Calculated properties

Compound  Symmetry  Case  Functional  Remark  Result
a free-standing (110) film of 5 cation layers cut from rock salt (Fm-3m) GaN  -  bare  one-shot HSE06 on r2SCAN+rVV10 orbitals and geometries  not checked against measurements; unsure, as the film's gap is nearly or fully closed in r2SCAN+rVV10; it may have no barrier to the lower form; only metastable  surface energy (mean of both faces) 2.23 J/m2; energy relative to the bulk wurtzite (P63mc) phase 1672.0 meV per cation
pre-reaction complex of the gas-phase ligand exchange RhCl(CO)2 + SiH2I2 → RhI(CO)2 + SiH2ClI  -  spin-zero state  ωB97X-D3(BJ)  -  Rh-Cl distance (bond that the reaction breaks) 2.33 Å; Rh-Cl Mayer bond order (bond that the reaction breaks) 0.63; Si-I distance (bond that the reaction breaks) 2.48 Å; Si-I Mayer bond order (bond that the reaction breaks) 0.96; Rh-I distance (bond that the reaction forms) 2.64 Å; Rh-I Mayer bond order (bond that the reaction forms) 0.54
aqueous reaction Si(OH)3-N(SiH3)2 + HF + CH3COOH (Si–N cleavage, silicon nitride cluster model)  -  3 additional explicit water molecules, 1 M preassociated etchant, associative pathway  r2SCAN-D4/SMD//B3LYP-D4  this method missed its lab check; ωB97M-V's Si-N barriers are far below those from measured etch rates  Gibbs energy barrier at 25 °C (largest rise from the reactants or any minimum reached first) 54.1 kJ/mol; log10 of the Eyring rate per bond in s⁻¹ (25 °C, 1 mol/L of preassociated etchant) 3.3
Ru at the Σ13 (431)[-111] STGB in bcc Mo  -  replacing molybdenum 2.3 Å from the grain-boundary plane, one solute atom for every 1.01 nm²  r2SCAN  this method missed its lab check  segregation energy from a substitutional site in bulk Mo (negative if bound) -0.46 eV
cubic Si  Fd-3m  As substituting for Si at the 90° Shockley partial, Burgers vector 1/6⟨112⟩, line along ⟨110⟩, glide plane (111), core structure: glide set, with the double-period reconstruction, one defect per 15.4 Å of line  r2SCAN  -  distance from As to its nearest atom (in the bulk, charge +1) 2.42 Å; Löwdin charge of As (in the bulk, charge +1) 0.04 e
gaseous Ca(allyl)  -  name: (allyl)calcium  ωB97X-D3(BJ)  -  shortest Ca-C distance (center to ligand) 2.528 Å; longest Ca-C distance (center to ligand) 2.554 Å
hexagonal ZrBe5  P6/mmm  r2SCAN lattice parameters and atomic positions  HSE06 + Boltzmann transport with a constant relaxation time  the same calculation in r2SCAN missed its lab check on Hall coefficients for a constant mean free path  ordinary weak-field Hall coefficient at 295 K (negative if electron-like) (field along a) 7.43 ×10⁻¹⁰ m³/C; ordinary weak-field Hall coefficient at 295 K (negative if electron-like) (field along c) 11.9 ×10⁻¹⁰ m³/C; ordinary weak-field Hall coefficient at 295 K (negative if electron-like) (averaged over directions) 8.93 ×10⁻¹⁰ m³/C
a single Ir adatom at an A step (with a square microfacet), with Mg in every second site of its edge, of Ir(111)  -  -  transition-state theory on RPBE with r2SCAN+rVV10's prefactor  the same calculation in r2SCAN+rVV10 missed its lab check on barriers; the adatom is metastable, as it's lower once it enters or rearranges the surface; the added element's arrangement is assumed; the prefactor is assumed, and may be tenfold off  rate per path of descending the step by exchange (25 °C) 1.8e+08 s⁻¹; rate per path of descending the step by exchange (100 °C) 1.2e+09 s⁻¹; rate per path of descending the step by exchange (250 °C) 1.1e+10 s⁻¹; rate per path of descending the step by exchange (400 °C) 3.8e+10 s⁻¹
amorphous Ta2O5 with 4.7 OH/nm²  -  inhibitor layer of butanethiol (bound by BuSH + OH* → C4H9S* + H2O), cell footprint 1.27 nm²  ωB97M-V//r2SCAN+rVV10  r2SCAN+rVV10 missed its lab check on layers' densities and losses; one patch of a glass that a learned potential made; the slab has a lower form  reaction energy per added molecule (from 0 to 0.8 per nm²) -0.22 eV; reaction energy per added molecule (from 0.8 to 1.6 per nm²) -0.09 eV; reaction energy per added molecule (from 1.6 to 2.4 per nm²) 0.12 eV
HfO2/SiO2 on Si0.75Ge0.25(001) pseudomorphically strained to Si  -  Si atom (bonded to 1 P at 2.29 Å, 2 Si at 2.37 to 2.38 Å and 1 Ge at 2.40 Å; bonded to the added P; 1.8 Å into the Si0.75Ge0.25 from the Si0.75Ge0.25/SiO2 interface at the channel's upper face) at a Si dangling bond (backed by one Ge, one O and one Si) with P in place of the Si (charge 0; 0.5 Å into the Si0.75Ge0.25 from the Si0.75Ge0.25/SiO2 interface at the channel's upper face) in a stack  HSE06  one small model of the interface; the alloy is an ordered stand-in  intrinsic-atomic-orbital (IAO) charge of Si (ground state) -0.01 e
InGaZnO4 (space group R3m) doped with 3.1×10²¹ cm⁻³ Sn on 25% of the In sites  -  gallium and zinc occupying different crystal layers, neutral dopant superlattice, r2SCAN cell parameters of the undoped host, SOC excluded  LAK on r2SCAN geometries  not checked against measurements; the Fermi level is uncertain  Fermi level above the conduction band edge 1.955 eV
gas-phase reaction MoOF4 + H2 → Mo(O)HF3 + HF  -  -  transition-state theory on CCSD(T)//PBE0-D3(BJ)  not checked against measurements  log10 of the rate per molecule in s⁻¹ under 100 Pa of the co-reactant (200 °C) -14.0; log10 of the rate per molecule in s⁻¹ under 100 Pa of the co-reactant (300 °C) -10.8; log10 of the rate per molecule in s⁻¹ under 100 Pa of the co-reactant (400 °C) -8.6
otherwise H-terminated diamond (111) surface  -  reaction C2H4(g) → C2H4* (addition to dangling bonds; one C atom bonds to the bare site) at a bare C atom, next to an H-covered C atom, in-plane cell area 0.88 nm²  transition-state theory on HSE06-D3(BJ)//r2SCAN+rVV10  r2SCAN+rVV10 missed its lab check on barriers; a barrierless path may exist  log10 of the rate of crossing the barrier in s⁻¹ (from the gas at 1 Torr, per free site, 700 °C) 1.4; log10 of the rate of crossing the barrier in s⁻¹ (from the gas at 1 Torr, per free site, 900 °C) 1.6; log10 of the rate of crossing the barrier in s⁻¹ (from the gas at 1 Torr, per free site, 1100 °C) 1.8
Cu2O(100) with 5.6 bridging OH per nm² (a model of copper's native oxide)  -  reaction O-H* + HfCl4 → O-HfCl3* + HCl at a full inhibitor layer of acetylacetone (enol) (bound by Hacac + OH* → C5H7O2* + H2O; 2.8 per nm²), 1.43 nm² cell, gas at 10 Pa  transition-state theory on r2SCAN+rVV10  not checked against measurements; with estimated vibrations  log10 of the net rate per site in s⁻¹, ignoring competing reactions (150 °C) -4.9; log10 of the net rate per site in s⁻¹, ignoring competing reactions (250 °C) -4.1; log10 of the net rate per site in s⁻¹, ignoring competing reactions (350 °C) -3.5
amorphous Al2O3 with 7.2 F per nm²  -  HfCl4 adsorbed, 1.11 nm² cell  r2SCAN+rVV10  includes a rearrangement of the surface; one patch of a glass that a learned potential made; the slab has a lower form  shortest distance from the molecule's Hf to the surface's F 2.21 Å; shortest distance from the molecule's Hf to the surface's O 2.29 Å; shortest distance from the molecule's Cl to the surface's Al 2.80 Å; elongation of the molecule's most stretched Hf-Cl bond on adsorption 7 %; net Bader charge of the adsorbed molecule -0.04 e
non-crystalline In2O3  -  O atom (bonded to 3 In; to 4 In without the defect; 2.78 Å from the defect) at an O vacancy holding two H (charge +2; as one H on metal and a hydroxyl; the missing O was bonded to 4 In; nearest metals In at 1.9 Å, In at 2.2 Å, In at 2.3 Å, In at 2.5 Å and In at 3.7 Å)  HSE06 on r2SCAN geometries  such values missed their lab check; a learned potential made the glass; the sign means little, as η is near 1  quadrupole coupling C_Q of ¹⁷O -3.98 MHz
gas-phase dissociation SiH3(hfac) → SiH3 + hfac  -  hfac: hexafluoroacetylacetonato  r2SCAN-D4//ωB97X-D3(BJ)  not checked against measurements  bond dissociation energy at 0 K 3.86 eV
orthorhombic Mo2BC  Cmcm  relaxed using the r2SCAN functional, c the shortest axis and b the longest  r2SCAN + SOC + Boltzmann transport with a constant relaxation time  the same calculation in r2SCAN missed its lab check on Hall coefficients for a constant mean free path; the lattice has imaginary phonons at 295 K in one or more functionals; so anisotropic that a polycrystal's value can lie far from the mean  ordinary weak-field Hall coefficient at 295 K (negative if electron-like) (field along a) -1.94 ×10⁻¹⁰ m³/C; ordinary weak-field Hall coefficient at 295 K (negative if electron-like) (field along b) -1.37 ×10⁻¹⁰ m³/C; ordinary weak-field Hall coefficient at 295 K (negative if electron-like) (field along c) -2.77 ×10⁻¹⁰ m³/C; ordinary weak-field Hall coefficient at 295 K (negative if electron-like) (averaged over directions) -2.03 ×10⁻¹⁰ m³/C
beta-Si3N4  P6_3/m  V_N–Ge_Si, N site (3 × Si, 1.73–1.74 Å), q = +1  r2SCAN  such values missed their lab check; the frozen core may make Si's shifts 10 to 20% too large  initial-state Si 2p binding-energy shift from the perfect crystal (one atom 2.1 Å from the defect's centre) 0.78 eV; initial-state Si 2p binding-energy shift from the perfect crystal (one atom 3.1 Å from the defect's centre, the lower in value of 2 sorts there) 0.15 eV; initial-state Si 2p binding-energy shift from the perfect crystal (one atom 3.1 Å from the defect's centre, the higher in value of 2 sorts there) 1.04 eV; initial-state Si 2p binding-energy shift from the perfect crystal (one atom 3.2 Å from the defect's centre) 0.23 eV; initial-state Si 2p binding-energy shift from the perfect crystal (one atom 3.6 Å from the defect's centre) 0.20 eV; initial-state Si 2p binding-energy shift from the perfect crystal (one atom 5.0 Å from the defect's centre) 0.90 eV
initially unpassivated ruthenium (0001) surface with fluorine adsorbed to an areal density of 4.0 atoms/nm²  -  reaction HF(g) → F(surface) + 1/2 H2(g), simulation cell with a 0.76 nm² cross-section parallel to the surface  rev-vdW-DF2//r2SCAN+rVV10  r2SCAN+rVV10 missed its lab check  mean reaction energy (from zero up to this coverage) -0.38 eV
HfO2  P42/nmc  Sn on Hf's site  r2SCAN with HSE06 band edges  such peaks were too low in GaN  emission peak if radiative (hole capture at charge -2) 2.64 eV
Al(C2H5)2(dmap) adsorbed on Al-terminated θ-CuAl2(001)  -  dmap: 1-dimethylamino-2-propoxide  rev-vdW-DF2  -  C-O bond length within the adsorbate 1.45 Å; longest C-N bond length within the adsorbate 1.49 Å
orthorhombic SrAu3In3  Pmmn  structure optimized with r2SCAN, axes chosen so that c > b > a  r2SCAN + Boltzmann transport with a constant mean free path  this method missed its lab check; a component's sign depends on the scattering that is assumed  ordinary weak-field Hall coefficient at 295 K (negative if electron-like) (field along a) 1.12 ×10⁻¹⁰ m³/C; ordinary weak-field Hall coefficient at 295 K (negative if electron-like) (field along b) 2.11 ×10⁻¹⁰ m³/C; ordinary weak-field Hall coefficient at 295 K (negative if electron-like) (field along c) 1.45 ×10⁻¹⁰ m³/C; ordinary weak-field Hall coefficient at 295 K (negative if electron-like) (averaged over directions) 1.56 ×10⁻¹⁰ m³/C
gaseous Sc(SiH3)3  -  name: tris(silyl)scandium  r2SCAN-D4//ωB97X-D3(BJ)  not checked against measurements  vertical ionization energy 8.20 eV; adiabatic ionization energy (the cation is rearranged) 6.16 eV; vertical electron affinity 1.80 eV; adiabatic electron affinity 2.15 eV; anion vertical detachment energy 2.29 eV